Sb2Te5 (C2/m) by r2SCAN+rVV10 and r2SCAN => mean longitudinal optical phonon energy 14 meV